First-principles data

crystal & space group & theory & Hg 5d partial density of states at the Fermi level per eV per Hg atom & Au 5d partial density of states at the Fermi level per eV per Au atom & In 5s partial density of states at the Fermi level per eV per In atom & In 5p partial density of states at the Fermi level per eV per In atom & S 3p partial density of states at the Fermi level per eV per S atom \\
\hline
tetragonal AuHg$_2$InS$_4$ & I$\bar{4}$2m & r²SCAN+rVV10 & 0.001 & 0.013 & 0.00 & 0.00 & 0.008 \\